HSE06 gives LiCu3HfSe4 in P-43m a ΔE_f of -0.89 eV/atom.

PBE predicts that orthorhombic TmTe3 in Cmcm has a ΔE_f of -0.86 eV/atom.

r²SCAN predicts that cubic Tl3Na in Pm-3m has a ΔE_f of -0.09 eV/atom.

r²SCAN gives cubic Fe13Ge3 in Pm-3m a ΔE_f of -0.03 eV/atom.

r²SCAN predicts that cubic BeRu2Sc in Fm-3m has a ΔE_f of -0.16 eV/atom.

r²SCAN predicts that triclinic TiLi2GeO5 in P1 has a ΔE_f of -2.49 eV/atom.

r²SCAN+U predicts that monoclinic Fe2O3 in C2 has a ΔE_f of -1.65 eV/atom. In experiments on Fe2O3 (α, R-3c), the formation enthalpy is -196.5 kcal/mol (298 K).

r²SCAN gives tetragonal Co2SrC2 in I4/mmm a ΔE_f of -0.01 eV/atom.

r²SCAN predicts that tetragonal zircon BiVO4 in I41/amd has a ΔE_f of -2.12 eV/atom.

r²SCAN gives alpha-PbO2-type SnO2 a ΔE_f of -1.85 eV/atom. In experiments on SnO2 (rutile, P42/mnm), the formation enthalpy is -138.8 kcal/mol.

r²SCAN predicts that hexagonal Ni5Fe in P6_322 has a ΔE_f of -0.05 eV/atom.

r²SCAN gives EuAlHO2 in P4/mmm a ΔE_f of -2.42 eV/atom.

r²SCAN+U gives tetragonal Mo2Fe2Ac3O13 in I4/mmm a ΔE_f of -2.65 eV/atom.

r²SCAN+rVV10 gives I-WCu2S4 a ΔE_f of -0.52 eV/atom.

r²SCAN gives tetragonal Mn4SrBaP4 in P4/mmm a ΔE_f of -1.02 eV/atom.

PBE gives tetragonal ThNdAs2S2 in P4mm a ΔE_f of -1.60 eV/atom.

PBE predicts that cubic OsCaK2O6 in Fm-3m has a ΔE_f of -1.74 eV/atom.

r²SCAN gives Hf2Co2SbAs in P-4m2 a ΔE_f of -0.72 eV/atom.

r²SCAN predicts that CsTcH8 in C2/m has a ΔE_f of -0.12 eV/atom.

HSE06 predicts that NaHgF4 in I-4m2 has a ΔE_f of -1.62 eV/atom.

r²SCAN gives tetragonal AlRh3Fe8 in P4mm a ΔE_f of -0.29 eV/atom.

PBE gives monoclinic LuTl2CsF6 in P2_1/c a ΔE_f of -2.87 eV/atom.

r²SCAN+D4 predicts that hexagonal LaSBr in P6_3mc has a ΔE_f of -2.30 eV/atom.

r²SCAN gives monoclinic Fe7As in C2/m a ΔE_f of -0.04 eV/atom.

r²SCAN predicts that RaCeF6 in R-3m has a ΔE_f of -4.02 eV/atom.

r²SCAN gives hexagonal Ag3LiSeS in P-6m2 a ΔE_f of -0.39 eV/atom.

r²SCANh gives trigonal Al2SrGe2 in P-3m1 a ΔE_f of -0.50 eV/atom.

r²SCAN+rVV10 gives triclinic Mo7Rb3S14F3 in P-1 a ΔE_f of -1.37 eV/atom.

r²SCAN gives BiHfTaO6 in Pna21 a ΔE_f of -2.85 eV/atom.

r²SCAN predicts that tetragonal RhNiScGe3 in I4/mmm has a ΔE_f of -0.60 eV/atom.

HSEsol gives monoclinic Cd2CaAsP in P2/m a ΔE_f of -0.68 eV/atom.

vdW-DF-cx predicts that cubic MgCl2 in Pa-3 has a ΔE_f of -1.96 eV/atom. Experiment gives MgCl2 (R-3m) a formation enthalpy of -641.83 kJ/mol (298 K).